Q: What does r²SCAN+rVV10 give for the etch step (*Ge)2(*GeH)GeH + HF(g) + NH3(g) → (*Ge)2(*GeH)GeF + H2(g) + NH3(g) (HF replacing H, with NH3 as the proton's relay) on H-Ge(100) surface (2×1, 1 H on each dimer atom) (cell area 1.28 nm²)?
A: The final-state length of the newly formed Ge–F bond is 1.77 Å.

Q: What does r²SCAN+rVV10 give for the etch step F(g) → F (on the site's own Ge), with the surface's Ge-F parted (the first reaction of F• near the Ge-Si back bond of (*Si)GeF3; once the site has reacted with 2 F2) on Si0.5Ge0.5(100)-(2×1) with its dimer atoms each bearing one F (1.22 nm² cell, Ge site starting with 1.70, 1.74 and 1.75 Å bonds to F and one 2.38 Å bond to Si) (remark: its electronic state is in doubt; one random arrangement of the alloy)?
A: The product-state length of the new Ge-F bond is 1.70 Å.